Calculated properties

formula & space group & case & theory & remark & EA [eV] & measured \\
\hline
ZrTeS4 & - & neutral Te-on-Zr antisite in a sheet, 36-atom cell & r²SCAN+D3(BJ) & - & 4.7 & - \\
orthorhombic K$_{2}$TlPO$_{4}$ & Imm2 & (100) facet, slab thickness = 5.7 Å & r²SCAN+D4 & - & 0.3 & - \\
tetragonal Ca$_{3}$SnSe$_{4}$ & P4/mmm & (110) facet, slab thickness = 11.8 Å & HSE06 & - & 2.5 & - \\
tetragonal MgCuP & P4/nmm & (001) facet, slab thickness = 12.2 Å & LAK & - & 2.3 & - \\
tetragonal RbCaCl$_{3}$ (rubidium calcium chloride) & P4/mbm & (101) facet, slab thickness = 8.7 Å & PBEsol & - & 2.2 & - \\
monoclinic Rb$_{2}$Te$_{5}$ & C2/m & (110) facet, slab thickness = 20.2 Å & PBEsol & - & 3.1 & - \\
tetragonal Mg$_{2}$AgGaS$_{4}$ & I$\bar{4}$2m & (100) facet, slab thickness = 5.7 Å & LDA & - & 4.5 & - \\
orthorhombic MgSn$_{2}$O$_{3}$ & Pmmn & two-dimensional (2D) nanosheet, 1L nanosheet & PBEsol+D3(BJ) & - & 2.4 & - \\
monoclinic BaTiO$_{3}$ (barium titanate) & P2$_{1}$/m & (001) facet, slab thickness = 18.9 Å & HSE06 & - & 0.9 & BaTiO3 (P4mm): electron affinity = 3.82 eV \\
InS (indium monosulfide) & - & two-dimensional (2D) nanosheet & HSE06 & - & 4.2 & - \\
tetragonal ScCuOS & P4/nmm & (100) facet, slab thickness = 14.4 Å & LDA & doubtful: the cells may differ in a second way, such as a distortion that only some of them made, so their differences needn't come from the stated change & 3.0 & - \\
monoclinic SrTa$_{2}$O$_{6}$ (strontium metatantalate) & C2/m & (010) facet, slab thickness = 3.9 Å & r²SCAN+rVV10 & - & 3.5 & - \\
orthorhombic InGa$_{2}$P$_{2}$Sb & Imm2 & (010) facet, slab thickness = 10.3 Å & LDA & - & 4.5 & - \\
ordered Rb$_{0.2}$K$_{0.8}$F & - & (110) thin film, about 11 Å thick ({321} on the underlying cubic axes) & r²SCAN & - & 0.6 & - \\
Pb2ZnO2Cl2 & C2/m & sheet, 2 layers & LDA & - & 3.3 & - \\
tetragonal Hg$_{2}$SeTe & P$\bar{4}$m2 & (100) facet, slab thickness = 15.7 Å & HSE06 & - & 4.7 & - \\
monoclinic Bi$_{2}$Sb$_{4}$STe$_{8}$ & Cm & two-dimensional (2D) nanosheet, 2-layer slab & SCAN+rVV10 & - & 4.6 & - \\
Ge$_{2}$AlTaO$_{6}$ & - & two-dimensional (2D) nanosheet & HSE12 & - & 2.5 & - \\
MgSn$_{4}$ZnO$_{6}$ & - & neutral missing Sn atom (v$_{\mathrm{Sn}}$) (site 1 of 4) in a sheet, 36-site supercell & PBEsol & doubtful & 4.5 & - \\
monoclinic MgSn$_{5}$Te$_{6}$ & C2/m & (010) facet, slab thickness = 13.2 Å & rVV10 & - & 4.2 & - \\
CsAgBr$_{2}$ & - & (100) thin film, thickness t ≈ 10 Å & vdW-DF3-opt1 & - & 3.4 & - \\
orthorhombic Sc$_{2}$S$_{2}$Se & Immm & (100) facet, slab thickness = 7.4 Å & HSE12s & - & 3.6 & - \\
monoclinic Sn$_{2}$GeSi & P2$_{1}$/m & (010) facet, hydrogen-terminated film, 4.3 Å thick & HSE06 & - & 2.9 & - \\
monoclinic Rb$_{2}$Cd$_{2}$OSe$_{2}$ & C2/m & (010) facet, slab thickness = 10.6 Å & PBEsol & - & 3.1 & - \\
trigonal Ga$_{2}$TeSe & P3m1 & two-dimensional (2D) nanosheet, 2-layer slab & LDA & doubtful & 3.9 & - \\
SrPtH4 & Immm & (001) surface, 14.0 Å film & PBEsol & - & 4.2 & - \\
rhombohedral Pb$_{2}$CdSn$_{2}$S$_{5}$ & R$\bar{3}$m & (11$\bar{2}$0) facet, slab thickness = 6.1 Å & r²SCAN & - & 4.5 & - \\
orthorhombic Cu$_{2}$GeSe$_{3}$ (copper germanium selenide) & Cmc2$_{1}$ & (010) facet, slab thickness = 10.1 Å & PBEsol+D3(BJ) & - & 4.4 & - \\
InSbSeTe$_{2}$ & - & neutral missing Te atom (v$_{\mathrm{Te}}$) (next to 3 In) in a sheet, 35-site supercell & PBEsol & doubtful & 4.5 & - \\
Hf3Zr2S2Se8 & Cm & sheet, 1 layer & TM & - & 5.0 & - \\
orthorhombic InGaNSb & Pmn2$_{1}$ & (100) facet, slab thickness = 7.6 Å & LDA & - & 4.3 & - \\
orthorhombic MgZnS$_{2}$ & Pnma & (001) facet, slab thickness = 6.9 Å & HSE06 & - & 3.0 & - \\